Simulation summary

[DFT (PBEsol)] InBiTe2 (indium bismuth telluride) (C2/c): volume = 33.2 A^3/atom